Q: What does DD-RSH-CAM give for an Er-for-Ge substitution in alpha-quartz GeO2 (remark: this charge state isn't settled)?
A: The minimum Er–O interatomic distance in charge state +3 is 1.98 Å, the distance of the Er atom from the lattice site, charge +3 is 2.22 Å, the minimum Er–O interatomic distance in charge state +2 is 2.03 Å, the distance of the Er atom from the lattice site, charge +2 is 1.89 Å, the minimum Er–O interatomic distance in charge state 0 is 2.04 Å and the distance of the Er atom from the lattice site, charge 0 is 0.48 Å.

Task: estimate the HSE06 result for an Er-for-Ce substitution in fluorite CeO2.
Answer: minimum Er–O interatomic distance in charge state +3 2.19 Å, distance of the Er atom from the lattice site, charge +3 0.42 Å, minimum Er–O interatomic distance in charge state +2 2.19 Å, distance of the Er atom from the lattice site, charge +2 0.37 Å, minimum Er–O interatomic distance in charge state +1 2.24 Å and distance of the Er atom from the lattice site, charge +1 0.28 Å